DFT results

crystal; symmetry; case; method; remark; result
Zn3BeS4; P-43m; temperature: 300, mass of: Be, mass: 65.4; Boltzmann equation in r²SCAN, with Be's mass set to 65.4; -; "average lattice thermal conductivity at 300 K (BTE, r2SCAN) with the atomic mass of one element changed 25.07 W m-1 K-1; lattice thermal conductivity along the most conductive direction at 300 K (BTE, r2SCAN, atomic mass of one element changed) 25.07 W m-1 K-1; lattice thermal conductivity along the least conductive direction at 300 K (BTE, r2SCAN, one element's atomic mass modified) 25.07 W m-1 K-1; κ_lat anisotropy ratio (max/min) at 300 K from the r2SCAN phonon BTE with mass substitution on a single element 1.00; isotopically pure average lattice thermal conductivity at 300 K (r2SCAN, BTE, one element's mass changed) 26.24 W m-1 K-1; r²SCAN BTE mode-averaged phonon linewidth normalized by frequency at 300 K with mass substitution on one element 1.48 %"
BaBe8As2P4; Immm; temperature: 300, mass of: Ba, mass: 87.6; Boltzmann equation in r²SCAN+rVV10, with Ba's mass set to 87.6; without scattering by electrons; "average lattice thermal conductivity at 300 K (BTE, r2SCAN) with the atomic mass of one element changed 10.26 W m-1 K-1; lattice thermal conductivity along the most conductive direction at 300 K (BTE, r2SCAN, atomic mass of one element changed) 13.76 W m-1 K-1; lattice thermal conductivity along the least conductive direction at 300 K (BTE, r2SCAN, one element's atomic mass modified) 3.59 W m-1 K-1; κ_lat anisotropy ratio (max/min) at 300 K from the r2SCAN phonon BTE with mass substitution on a single element 3.83; isotopically pure average lattice thermal conductivity at 300 K (r2SCAN, BTE, one element's mass changed) 10.28 W m-1 K-1; r2SCAN phonon thermal conductivity in the a direction at 300 K from Boltzmann transport theory with one element's mass artificially altered 13.43 W m-1 K-1"
ordered Na0.5Li0.5BaBS3; P2_1/c; temperature: 300, mass of: Na, mass: 108.0; Boltzmann equation in r²SCAN, with Na's mass set to 108; -; "average lattice thermal conductivity at 300 K (BTE, r2SCAN) with the atomic mass of one element changed 0.57 W m-1 K-1; lattice thermal conductivity along the most conductive direction at 300 K (BTE, r2SCAN, atomic mass of one element changed) 0.66 W m-1 K-1; lattice thermal conductivity along the least conductive direction at 300 K (BTE, r2SCAN, one element's atomic mass modified) 0.45 W m-1 K-1; κ_lat anisotropy ratio (max/min) at 300 K from the r2SCAN phonon BTE with mass substitution on a single element 1.49; isotopically pure average lattice thermal conductivity at 300 K (r2SCAN, BTE, one element's mass changed) 0.57 W m-1 K-1; r²SCAN BTE mode-averaged phonon linewidth normalized by frequency at 300 K with mass substitution on one element 4.77 %"
HfSnO4; Cmmm; temperature: 300, mass of: Sn, mass: 178.5; Boltzmann equation in r²SCAN, with Sn's mass set to 178.5; -; "average lattice thermal conductivity at 300 K (BTE, r2SCAN) with the atomic mass of one element changed 33.96 W m-1 K-1; lattice thermal conductivity along the most conductive direction at 300 K (BTE, r2SCAN, atomic mass of one element changed) 46.61 W m-1 K-1; lattice thermal conductivity along the least conductive direction at 300 K (BTE, r2SCAN, one element's atomic mass modified) 27.55 W m-1 K-1; κ_lat anisotropy ratio (max/min) at 300 K from the r2SCAN phonon BTE with mass substitution on a single element 1.69; isotopically pure average lattice thermal conductivity at 300 K (r2SCAN, BTE, one element's mass changed) 35.03 W m-1 K-1; r²SCAN BTE mode-averaged phonon linewidth normalized by frequency at 300 K with mass substitution on one element 1.04 %"
MgZnS2; I-42d; temperature: 300, mass of: Zn, mass: 24.3; Boltzmann equation in r²SCAN, with Zn's mass set to 24.3; -; "average lattice thermal conductivity at 300 K (BTE, r2SCAN) with the atomic mass of one element changed 31.27 W m-1 K-1; lattice thermal conductivity along the most conductive direction at 300 K (BTE, r2SCAN, atomic mass of one element changed) 31.96 W m-1 K-1; lattice thermal conductivity along the least conductive direction at 300 K (BTE, r2SCAN, one element's atomic mass modified) 30.92 W m-1 K-1; κ_lat anisotropy ratio (max/min) at 300 K from the r2SCAN phonon BTE with mass substitution on a single element 1.03; isotopically pure average lattice thermal conductivity at 300 K (r2SCAN, BTE, one element's mass changed) 32.69 W m-1 K-1; r²SCAN BTE mode-averaged phonon linewidth normalized by frequency at 300 K with mass substitution on one element 0.65 %"
Ca2Y3In3Te8; R-3m; temperature: 300, mass of: Y, mass: 175.0; Boltzmann equation in r²SCAN, with Y's mass set to 175; -; "average lattice thermal conductivity at 300 K (BTE, r2SCAN) with the atomic mass of one element changed 1.40 W m-1 K-1; lattice thermal conductivity along the most conductive direction at 300 K (BTE, r2SCAN, atomic mass of one element changed) 1.41 W m-1 K-1; lattice thermal conductivity along the least conductive direction at 300 K (BTE, r2SCAN, one element's atomic mass modified) 1.39 W m-1 K-1; κ_lat anisotropy ratio (max/min) at 300 K from the r2SCAN phonon BTE with mass substitution on a single element 1.02; isotopically pure average lattice thermal conductivity at 300 K (r2SCAN, BTE, one element's mass changed) 1.41 W m-1 K-1; r²SCAN BTE mode-averaged phonon linewidth normalized by frequency at 300 K with mass substitution on one element 2.70 %"
Cs2Rb6AuIn11; R-3c; temperature: 300, mass of: Au, mass: 300.0; Boltzmann equation in r²SCAN, with Au's mass set to 300; -; "average lattice thermal conductivity at 300 K (BTE, r2SCAN) with the atomic mass of one element changed 0.21 W m-1 K-1; lattice thermal conductivity along the most conductive direction at 300 K (BTE, r2SCAN, atomic mass of one element changed) 0.22 W m-1 K-1; lattice thermal conductivity along the least conductive direction at 300 K (BTE, r2SCAN, one element's atomic mass modified) 0.21 W m-1 K-1; κ_lat anisotropy ratio (max/min) at 300 K from the r2SCAN phonon BTE with mass substitution on a single element 1.05; isotopically pure average lattice thermal conductivity at 300 K (r2SCAN, BTE, one element's mass changed) 0.21 W m-1 K-1; r²SCAN BTE mode-averaged phonon linewidth normalized by frequency at 300 K with mass substitution on one element 5.52 %"
MgGeN2; I-42d; temperature: 300, mass of: Mg, mass: 9.0; Boltzmann equation in r²SCAN, with Mg's mass set to 9; -; "average lattice thermal conductivity at 300 K (BTE, r2SCAN) with the atomic mass of one element changed 73.35 W m-1 K-1; lattice thermal conductivity along the most conductive direction at 300 K (BTE, r2SCAN, atomic mass of one element changed) 82.70 W m-1 K-1; lattice thermal conductivity along the least conductive direction at 300 K (BTE, r2SCAN, one element's atomic mass modified) 68.68 W m-1 K-1; κ_lat anisotropy ratio (max/min) at 300 K from the r2SCAN phonon BTE with mass substitution on a single element 1.20; isotopically pure average lattice thermal conductivity at 300 K (r2SCAN, BTE, one element's mass changed) 86.36 W m-1 K-1; r²SCAN BTE mode-averaged phonon linewidth normalized by frequency at 300 K with mass substitution on one element 0.25 %"
Bi2MgO6; P4_2/mnm; temperature: 300, grain: 50, mass of: Mg, mass: 65.4; Boltzmann equation in r²SCAN, with Mg's mass set to 65.4; -; "average lattice thermal conductivity at 300 K (BTE, r2SCAN) with the atomic mass of one element changed 12.39 W m-1 K-1; lattice thermal conductivity along the most conductive direction at 300 K (BTE, r2SCAN, atomic mass of one element changed) 12.46 W m-1 K-1; lattice thermal conductivity along the least conductive direction at 300 K (BTE, r2SCAN, one element's atomic mass modified) 12.35 W m-1 K-1; κ_lat anisotropy ratio (max/min) at 300 K from the r2SCAN phonon BTE with mass substitution on a single element 1.01; isotopically pure average lattice thermal conductivity at 300 K (r2SCAN, BTE, one element's mass changed) 12.52 W m-1 K-1; r²SCAN BTE mode-averaged phonon linewidth normalized by frequency at 300 K with mass substitution on one element 1.23 %"
chalcopyrite CdSnAs2; I-42d; temperature: 300, mass of: As, mass: 16.0; Boltzmann equation in r²SCAN, with As's mass set to 16; without scattering by electrons; "average lattice thermal conductivity at 300 K (BTE, r2SCAN) with the atomic mass of one element changed 11.12 W m-1 K-1; lattice thermal conductivity along the most conductive direction at 300 K (BTE, r2SCAN, atomic mass of one element changed) 11.14 W m-1 K-1; lattice thermal conductivity along the least conductive direction at 300 K (BTE, r2SCAN, one element's atomic mass modified) 11.11 W m-1 K-1; κ_lat anisotropy ratio (max/min) at 300 K from the r2SCAN phonon BTE with mass substitution on a single element 1.00; isotopically pure average lattice thermal conductivity at 300 K (r2SCAN, BTE, one element's mass changed) 11.60 W m-1 K-1; r2SCAN phonon thermal conductivity in the a direction at 300 K from Boltzmann transport theory with one element's mass artificially altered 11.11 W m-1 K-1"
CoRh3O6; R3; temperature: 300, mass of: O, mass: 32.0; Boltzmann equation in r²SCAN, with O's mass set to 32; -; "average lattice thermal conductivity at 300 K (BTE, r2SCAN) with the atomic mass of one element changed 37.85 W m-1 K-1; lattice thermal conductivity along the most conductive direction at 300 K (BTE, r2SCAN, atomic mass of one element changed) 39.65 W m-1 K-1; lattice thermal conductivity along the least conductive direction at 300 K (BTE, r2SCAN, one element's atomic mass modified) 36.95 W m-1 K-1; κ_lat anisotropy ratio (max/min) at 300 K from the r2SCAN phonon BTE with mass substitution on a single element 1.07; isotopically pure average lattice thermal conductivity at 300 K (r2SCAN, BTE, one element's mass changed) 37.92 W m-1 K-1; r²SCAN BTE mode-averaged phonon linewidth normalized by frequency at 300 K with mass substitution on one element 0.30 %"
ThOBr2; R3m; temperature: 300, mass of: Br, mass: 35.5; Boltzmann equation in r²SCAN+rVV10, with Br's mass set to 35.5; -; "average lattice thermal conductivity at 300 K (BTE, r2SCAN) with the atomic mass of one element changed 7.63 W m-1 K-1; lattice thermal conductivity along the most conductive direction at 300 K (BTE, r2SCAN, atomic mass of one element changed) 10.52 W m-1 K-1; lattice thermal conductivity along the least conductive direction at 300 K (BTE, r2SCAN, one element's atomic mass modified) 1.85 W m-1 K-1; κ_lat anisotropy ratio (max/min) at 300 K from the r2SCAN phonon BTE with mass substitution on a single element 5.69; isotopically pure average lattice thermal conductivity at 300 K (r2SCAN, BTE, one element's mass changed) 7.64 W m-1 K-1; r²SCAN BTE mode-averaged phonon linewidth normalized by frequency at 300 K with mass substitution on one element 2.80 %"
TlPb6BiNiSi6O21; R3c; temperature: 300, mass of: Tl, mass: 39.0; Boltzmann equation in r²SCAN, with Tl's mass set to 39; without scattering by spins; "average lattice thermal conductivity at 300 K (BTE, r2SCAN) with the atomic mass of one element changed 0.70 W m-1 K-1; lattice thermal conductivity along the most conductive direction at 300 K (BTE, r2SCAN, atomic mass of one element changed) 0.91 W m-1 K-1; lattice thermal conductivity along the least conductive direction at 300 K (BTE, r2SCAN, one element's atomic mass modified) 0.60 W m-1 K-1; κ_lat anisotropy ratio (max/min) at 300 K from the r2SCAN phonon BTE with mass substitution on a single element 1.51; isotopically pure average lattice thermal conductivity at 300 K (r2SCAN, BTE, one element's mass changed) 0.71 W m-1 K-1; r2SCAN phonon thermal conductivity in the a direction at 300 K from Boltzmann transport theory with one element's mass artificially altered 0.60 W m-1 K-1"
zinc-blende ZnS; F-43m; temperature: 300, mass of: S, mass: 30.1; Boltzmann equation in r²SCAN, with S's mass set to 30.1; -; "average lattice thermal conductivity at 300 K (BTE, r2SCAN) with the atomic mass of one element changed 35.66 W m-1 K-1; lattice thermal conductivity along the most conductive direction at 300 K (BTE, r2SCAN, atomic mass of one element changed) 35.66 W m-1 K-1; lattice thermal conductivity along the least conductive direction at 300 K (BTE, r2SCAN, one element's atomic mass modified) 35.66 W m-1 K-1; κ_lat anisotropy ratio (max/min) at 300 K from the r2SCAN phonon BTE with mass substitution on a single element 1.00; isotopically pure average lattice thermal conductivity at 300 K (r2SCAN, BTE, one element's mass changed) 40.35 W m-1 K-1; r²SCAN BTE mode-averaged phonon linewidth normalized by frequency at 300 K with mass substitution on one element 1.54 %"
orthorhombic-I HfO2; -; temperature: 300, mass of: Hf, mass: 91.2; Boltzmann equation in r²SCAN, with Hf's mass set to 91.2; -; "average lattice thermal conductivity at 300 K (BTE, r2SCAN) with the atomic mass of one element changed 13.84 W m-1 K-1; lattice thermal conductivity along the most conductive direction at 300 K (BTE, r2SCAN, atomic mass of one element changed) 14.92 W m-1 K-1; lattice thermal conductivity along the least conductive direction at 300 K (BTE, r2SCAN, one element's atomic mass modified) 12.29 W m-1 K-1; κ_lat anisotropy ratio (max/min) at 300 K from the r2SCAN phonon BTE with mass substitution on a single element 1.21; isotopically pure average lattice thermal conductivity at 300 K (r2SCAN, BTE, one element's mass changed) 13.91 W m-1 K-1; r²SCAN BTE mode-averaged phonon linewidth normalized by frequency at 300 K with mass substitution on one element 1.44 %"
ordered Zr0.5Ti0.5RuRhAl; P-4m2; temperature: 300, mass of: Zr, mass: 47.9; Boltzmann equation in r²SCAN, with Zr's mass set to 47.9; without scattering by electrons; "average lattice thermal conductivity at 300 K (BTE, r2SCAN) with the atomic mass of one element changed 22.42 W m-1 K-1; lattice thermal conductivity along the most conductive direction at 300 K (BTE, r2SCAN, atomic mass of one element changed) 22.67 W m-1 K-1; lattice thermal conductivity along the least conductive direction at 300 K (BTE, r2SCAN, one element's atomic mass modified) 21.91 W m-1 K-1; κ_lat anisotropy ratio (max/min) at 300 K from the r2SCAN phonon BTE with mass substitution on a single element 1.03; isotopically pure average lattice thermal conductivity at 300 K (r2SCAN, BTE, one element's mass changed) 24.23 W m-1 K-1; r2SCAN phonon thermal conductivity in the a direction at 300 K from Boltzmann transport theory with one element's mass artificially altered 22.67 W m-1 K-1"
CuCoO2 delafossite; -; temperature: 300, mass of: Co, mass: 27.0; Boltzmann equation in r²SCAN, with Co's mass set to 27; -; "average lattice thermal conductivity at 300 K (BTE, r2SCAN) with the atomic mass of one element changed 105.82 W m-1 K-1; lattice thermal conductivity along the most conductive direction at 300 K (BTE, r2SCAN, atomic mass of one element changed) 112.73 W m-1 K-1; lattice thermal conductivity along the least conductive direction at 300 K (BTE, r2SCAN, one element's atomic mass modified) 92.02 W m-1 K-1; κ_lat anisotropy ratio (max/min) at 300 K from the r2SCAN phonon BTE with mass substitution on a single element 1.23; isotopically pure average lattice thermal conductivity at 300 K (r2SCAN, BTE, one element's mass changed) 108.25 W m-1 K-1; r²SCAN BTE mode-averaged phonon linewidth normalized by frequency at 300 K with mass substitution on one element 1.60 %"
stannite Cu2ZnSiTe4; I-42m; temperature: 300, mass of: Cu, mass: 107.9; Boltzmann equation in r²SCAN, with Cu's mass set to 107.9; -; "average lattice thermal conductivity at 300 K (BTE, r2SCAN) with the atomic mass of one element changed 5.72 W m-1 K-1; lattice thermal conductivity along the most conductive direction at 300 K (BTE, r2SCAN, atomic mass of one element changed) 6.21 W m-1 K-1; lattice thermal conductivity along the least conductive direction at 300 K (BTE, r2SCAN, one element's atomic mass modified) 4.75 W m-1 K-1; κ_lat anisotropy ratio (max/min) at 300 K from the r2SCAN phonon BTE with mass substitution on a single element 1.31; isotopically pure average lattice thermal conductivity at 300 K (r2SCAN, BTE, one element's mass changed) 5.82 W m-1 K-1; r²SCAN BTE mode-averaged phonon linewidth normalized by frequency at 300 K with mass substitution on one element 1.37 %"
Sr2PrY2As4Br; R-3m; temperature: 300, mass of: Sr, mass: 40.0; Boltzmann equation in r²SCAN+rVV10, with Sr's mass set to 40; -; "average lattice thermal conductivity at 300 K (BTE, r2SCAN) with the atomic mass of one element changed 4.29 W m-1 K-1; lattice thermal conductivity along the most conductive direction at 300 K (BTE, r2SCAN, atomic mass of one element changed) 5.34 W m-1 K-1; lattice thermal conductivity along the least conductive direction at 300 K (BTE, r2SCAN, one element's atomic mass modified) 2.18 W m-1 K-1; κ_lat anisotropy ratio (max/min) at 300 K from the r2SCAN phonon BTE with mass substitution on a single element 2.45; isotopically pure average lattice thermal conductivity at 300 K (r2SCAN, BTE, one element's mass changed) 4.31 W m-1 K-1; r²SCAN BTE mode-averaged phonon linewidth normalized by frequency at 300 K with mass substitution on one element 0.92 %"
BeGaNS; P3m1; temperature: 300, grain: 20, mass of: N, mass: 31.0; Boltzmann equation in r²SCAN, with N's mass set to 31; -; "average lattice thermal conductivity at 300 K (BTE, r2SCAN) with the atomic mass of one element changed 49.44 W m-1 K-1; lattice thermal conductivity along the most conductive direction at 300 K (BTE, r2SCAN, atomic mass of one element changed) 63.55 W m-1 K-1; lattice thermal conductivity along the least conductive direction at 300 K (BTE, r2SCAN, one element's atomic mass modified) 21.22 W m-1 K-1; κ_lat anisotropy ratio (max/min) at 300 K from the r2SCAN phonon BTE with mass substitution on a single element 2.99; isotopically pure average lattice thermal conductivity at 300 K (r2SCAN, BTE, one element's mass changed) 51.53 W m-1 K-1; r²SCAN BTE mode-averaged phonon linewidth normalized by frequency at 300 K with mass substitution on one element 0.38 %"
ordered Ga0.2Al0.8P; Cmc2_1; temperature: 300, grain: 20, mass of: Ga, mass: 27.0; Boltzmann equation in r²SCAN+rVV10, with Ga's mass set to 27; -; "average lattice thermal conductivity at 300 K (BTE, r2SCAN) with the atomic mass of one element changed 77.36 W m-1 K-1; lattice thermal conductivity along the most conductive direction at 300 K (BTE, r2SCAN, atomic mass of one element changed) 84.30 W m-1 K-1; lattice thermal conductivity along the least conductive direction at 300 K (BTE, r2SCAN, one element's atomic mass modified) 67.60 W m-1 K-1; κ_lat anisotropy ratio (max/min) at 300 K from the r2SCAN phonon BTE with mass substitution on a single element 1.25; isotopically pure average lattice thermal conductivity at 300 K (r2SCAN, BTE, one element's mass changed) 77.75 W m-1 K-1; r²SCAN BTE mode-averaged phonon linewidth normalized by frequency at 300 K with mass substitution on one element 0.32 %"
Ag2InIrO4; P-31m; temperature: 300, grain: 50, mass of: In, mass: 27.0; Boltzmann equation in r²SCAN, with In's mass set to 27; -; "average lattice thermal conductivity at 300 K (BTE, r2SCAN) with the atomic mass of one element changed 16.32 W m-1 K-1; lattice thermal conductivity along the most conductive direction at 300 K (BTE, r2SCAN, atomic mass of one element changed) 18.99 W m-1 K-1; lattice thermal conductivity along the least conductive direction at 300 K (BTE, r2SCAN, one element's atomic mass modified) 10.99 W m-1 K-1; κ_lat anisotropy ratio (max/min) at 300 K from the r2SCAN phonon BTE with mass substitution on a single element 1.73; isotopically pure average lattice thermal conductivity at 300 K (r2SCAN, BTE, one element's mass changed) 16.41 W m-1 K-1; r²SCAN BTE mode-averaged phonon linewidth normalized by frequency at 300 K with mass substitution on one element 2.23 %"
Mg6HfV2O10; P21/m; temperature: 300, mass of: Hf, mass: 48.6; Boltzmann equation in r²SCAN, with Hf's mass set to 48.6; without scattering by spins; "average lattice thermal conductivity at 300 K (BTE, r2SCAN) with the atomic mass of one element changed 11.26 W m-1 K-1; lattice thermal conductivity along the most conductive direction at 300 K (BTE, r2SCAN, atomic mass of one element changed) 16.22 W m-1 K-1; lattice thermal conductivity along the least conductive direction at 300 K (BTE, r2SCAN, one element's atomic mass modified) 4.71 W m-1 K-1; κ_lat anisotropy ratio (max/min) at 300 K from the r2SCAN phonon BTE with mass substitution on a single element 3.45; isotopically pure average lattice thermal conductivity at 300 K (r2SCAN, BTE, one element's mass changed) 11.87 W m-1 K-1; r2SCAN phonon thermal conductivity in the a direction at 300 K from Boltzmann transport theory with one element's mass artificially altered 12.80 W m-1 K-1"
CaPt3O6; Cmmm; temperature: 300, mass of: Pt, mass: 75.0; Boltzmann equation in r²SCAN, with Pt's mass set to 75; -; "average lattice thermal conductivity at 300 K (BTE, r2SCAN) with the atomic mass of one element changed 44.09 W m-1 K-1; lattice thermal conductivity along the most conductive direction at 300 K (BTE, r2SCAN, atomic mass of one element changed) 52.14 W m-1 K-1; lattice thermal conductivity along the least conductive direction at 300 K (BTE, r2SCAN, one element's atomic mass modified) 37.98 W m-1 K-1; κ_lat anisotropy ratio (max/min) at 300 K from the r2SCAN phonon BTE with mass substitution on a single element 1.37; isotopically pure average lattice thermal conductivity at 300 K (r2SCAN, BTE, one element's mass changed) 44.60 W m-1 K-1; r²SCAN BTE mode-averaged phonon linewidth normalized by frequency at 300 K with mass substitution on one element 0.55 %"